Computed values

## GeS2 (space group P42/nmc), W substituting for Ge, 1 in 8
r²SCAN results
remark: doubtful: it includes the strain energy of another functional's geometry
energy of substitution: 0.45 eV

## La2Pd4Ga3Si (space group C222), Cd substituting for Ga (4-fold site), 1 in 9
r²SCAN+D3(BJ) results
remark: doubtful: it includes the strain energy of another functional's geometry
energy of substitution: 0.87 eV